Q: What does r2SCAN+rVV10 give for RbAu5 in P6/mmm?
A: The width of the spectral range with hyperbolic behavior is 0.33 eV, the CIELAB chroma C*ab is 8, the CIE 1976 lightness (L*) is 77, the color coordinate a* is -6, the b* (yellowness/blueness) is 5 and the minimum plasma energy over polarizations is 4.76 eV.

Task: estimate the r²SCAN result for hexagonal Ga2Pd3Sr in P6/mmm.
Answer: width of the spectral range with hyperbolic behavior 0.00 eV, CIELAB chroma C*ab 12, CIE 1976 lightness (L*) 84, color coordinate a* -3, b* (yellowness/blueness) 12 and minimum plasma energy over polarizations 2.58 eV